{"compound": "FeNi₅", "space_group": "Cmmm, no. 65", "system": "+4.5% uniaxial strain along [001]", "method": "PBEsol", "D(E) averaged from about 0.2 eV below to about 0.2 eV above E_F [states/eV per atom]": 0.975, "near-E_F spin polarization [%]": -66.19, "maximum atom-resolved spin moment [μB]": 2.785, "strain energy E_s [meV per atom]": 12.16, "longitudinal stress in uniaxial tension (+) or compression (−) [GPa]": 8.576}